Computed values

Task: estimate the rev-vdW-DF2 result for rhombohedral Y₂S₂Se (R-3m, #166).
Answer: formation energy -2.09 eV atom⁻¹

Task: estimate the r2SCAN meta-GGA result for orthorhombic Sc₂CoNiZn₂ (Pmma, #51).
Answer: reflectance R at λ = 589 nm 57.41 %, real part of the complex refractive index at 589 nm 2.908, extinction coefficient κ (λ = 589 nm) 3.470, real part of the complex refractive index at 193 nm 1.384 and extinction coefficient κ (λ = 193 nm) 1.730

Task: estimate the HSE06 hybrid DFT result for cubic MoCoSi (F-43m, #216).
Answer: formation energy 0.00 eV atom⁻¹

Q: What does r2SCAN meta-GGA give for CdZnSnO4 (Pmma) (-3% uniaxial strain along [001])?
A: The lattice parameter a is 6.262 Å, the lattice parameter b is 3.292 Å, the cell length c is 8.698 Å, the density is 6.677 g/cm3, the average nearest-neighbor distance is 2.029 Å and the shortest Sn nearest-neighbour distance is 1.969 Å.

Task: estimate the AM05 result for monoclinic MgMoS₄ (P2/c, #13) (remark: doubtful: it includes the strain energy of another functional's geometry).
Answer: formation energy -0.52 eV atom⁻¹

Task: estimate the r2SCAN meta-GGA result for orthorhombic Ba₄TeSI₂ (Cmmm, #65).
Answer: density 5.010 g/cm3 and average nearest-neighbor distance 3.340 Å

Task: estimate the GFN1-xTB (tight binding) result for RhCu7 (Fm-3m) (-1% biaxial strain in the (001) plane).
Answer: average volume per atom 13.7 Å3/atom

Task: estimate the DFT (PBEsol) result for orthorhombic Zr₄Ti₂WBi (Amm2, #38).
Answer: formation energy 0.00 eV atom⁻¹